rVV10 predicts that 3C-silicon carbide [F-43m] has an energy difference ΔE with respect to the P-6m2 phase of -1904 meV per atom.
PET-MAD-S 1.6 (machine-learned potential) gives TiTa [Cmmm] (remark: doubtful: it relaxed to a cell whose proportions differ from the given one's by over 8%) an energy difference ΔE with respect to the P-6m2 phase of -59.95 meV per atom.
WC gives TiV [Pm-3m] (remark: doubtful: it includes the strain energy of another functional's geometry) an energy difference ΔE with respect to the P-6m2 phase of -87.16 meV per atom.
LDA (VWN) predicts that Lu1 Y1 [R-3m] (remark: doubtful: it includes the strain energy of another functional's geometry) has an energy difference ΔE with respect to the P-6m2 phase of 12.43 meV per atom.
SevenNet-0 (machine-learned potential) predicts that BN (boron nitride) [P-6m2] (optimized from the WC prototype) (remark: doubtful: it includes the strain energy of another functional's geometry) has an energy difference ΔE with respect to the P-6m2 phase of 2674 meV per atom.